Calculated properties

Crystal; Space group; System; Theory; Result
AlRe2; I4/mmm; -; r2SCAN+rVV10; E_f -0.3 eV per atom
InRh2; Pnma; -; DFT-r2SCAN; E_f -0.2 eV per atom
LuNb2B4; Immm; -; DFT-r2SCAN; calculated energy gap 0.0 eV
Hg4MnTe4Se; I-4; -; DFT-PBEsol; calculated energy gap 0.0 eV
Ba2Na2Te2O9; P63/mmc; -; DFT-r2SCAN; calculated E_g^dir 3.55 eV
AuMn(110) surface; P4/mmm; -; DFT-r2SCAN; surface energy per unit area 1.2 J m⁻²
AlPtHf; P-62c; -; a learned potential, on slabs that it relaxed and DFT didn't; "⟨γ⟩_Wulff (MLIP-relaxed slabs, not DFT-relaxed) 2.279 J m⁻²; fractional contribution of the dominant facet family to the Wulff surface area, using MLFF-relaxed rather than DFT-relaxed slabs 44 %; flatness of the Wulff polyhedron based on surface slabs relaxed only with a machine-learned force field 1.09; elongation of the equilibrium crystal shape from slabs relaxed with a machine-learned potential rather than DFT 1; equilibrium morphology sphericity (slabs optimised by ML potential, not by DFT) 0.97"
Bi2RhMg(10-11) surface; P-3m1; -; DFT-r2SCAN; work function 4.0 eV
OsIr2Te8; P-1; -; r2SCAN+rVV10; E_f -0.2 eV per atom
RbBS3; P21/c; -; r2SCAN+rVV10; E_f -0.9 eV per atom
BaCa2O3; P-3m1; -; DFT-HSE06; "calculated E_g^dir 4.07 eV; calculated E_g^SOC 3.85 eV"
Ni23Co8Fe; P4/mmm; -; DFT-r2SCAN; E_f 0.0 eV per atom
Li4As2O7 (lithium diarsenate); P-1; -; DFT-r2SCAN; E_f -1.9 eV per atom
TaAg2KSe4; Ama2; -; r2SCAN+rVV10; V/N 29 Å3/atom
NbSiSb; P4/nmm; (001) surface; DFT-r2SCAN; ΔE_H* (r2SCAN) 0.085 eV
V47ZrN24(021) surface; Cm; -; DFT-r2SCAN; surface energy per unit area 2.8 J m⁻²